At the r2SCAN+U level, Cu9Co3B8O24 (P1) shows a bulk modulus of 105 GPa.

At the r2SCAN+rVV10 level, gadolinium chloride (GdCl3) (C2/m) shows a bulk modulus of 12 GPa.

According to r2SCAN+U, cubic barium manganite has a bulk modulus of 170 GPa.

At the r2SCAN+U level, rutile cobalt(II) fluoride shows a bulk modulus of 116 GPa. When it is measured, the bulk modulus is 102 GPa.

At the r²SCAN level, Zr4BN (Imma) shows a bulk modulus of 125 GPa.

At the r2SCAN+rVV10 level, Y4C2Cl5 (C2/m) shows a bulk modulus of 41 GPa.

According to r2SCAN+rVV10, Cs2CO3 (P21/c) has a bulk modulus of 26 GPa.

According to r²SCAN, wurtzite beryllium oxide (P6_3mc) has a bulk modulus of 225 GPa. In the lab, it shows a bulk modulus of 222.83 GPa (wurtzite, 298 K, isothermal, Hill average from single-crystal constants, ultrasonic pulse).

At the r²SCAN level, Co6AlGe (Fm-3m) shows a bulk modulus of 166 GPa.

According to r²SCAN, YAgSn (P6_3mc) has a bulk modulus of 78 GPa.

According to r²SCAN, YTc4P2 (Cmmm) has a bulk modulus of 199 GPa.

According to r2SCAN+U, magnesium orthogermanate (Mg2GeO4) (Fd-3m) has a bulk modulus of 177 GPa. In experiments on it, the bulk modulus is 179 GPa (spinel, single crystal, 298 K, adiabatic).

At the r2SCAN+rVV10 level, 3C-SiC (F-43m) shows a bulk modulus of 229 GPa. Experimentally, it has a bulk modulus of 225 GPa (β (3C), 298 K, from elastic constants).

At the r2SCAN+rVV10 level, Zr5O2 (C2/c) shows a bulk modulus of 154 GPa.

According to r²SCAN, HfNbC (Pmn2_1) has a bulk modulus of 208 GPa.

At the r²SCAN level, NaCaRuGe2 (C2/m) shows a bulk modulus of 57 GPa.